Simulation summary

[DFT (r2SCAN)] amorphous InGaZnO4 quenched at 3 K/ps, O atom (bonded to 1 In, 1 Ga and 1 Zn; 2.81 Å from the defect) at interstitial H (charge +1; as a hydroxyl; nearest metals Zn at 2.3 Å, Ga at 2.4 Å, Zn at 2.4 Å, In at 2.6 Å and Zn at 2.7 Å) (remark: not checked against measurements; a learned potential made the glass; without the cell's charged background, about 0.2 eV higher per unit of positive charge; with the core hole its sign may differ): O 1s binding energy shift in the initial-state approximation, relative to the O mean in the pristine film = -0.41 eV, initial-state O 1s core-level shift (CLS) from the same atom's binding energy in the pristine structure = 0.01 eV